NiPd3Si8 [Pm-3m]
functional: PET-OMat-S (machine-learned potential)
transverse speed of sound in a polycrystal: 1.441 km/s
elastic Debye temperature: 195.9 K

trigonal Fe9AlZn2 [P-3m1]
functional: MACE-MPA-0 (machine-learned potential)
transverse speed of sound in a polycrystal: 2.557 km/s
elastic Debye temperature: 373.2 K

orthorhombic TiIrPtAu [Pmmm]
functional: hybrid DFT (HSE06)
transverse speed of sound in a polycrystal: 2.649 km/s
elastic Debye temperature: 355.8 K

triclinic Mg2ScWSO5 [P1]
functional: PET-OMAD-S (machine-learned potential)
transverse speed of sound in a polycrystal: 3.182 km/s
elastic Debye temperature: 461.1 K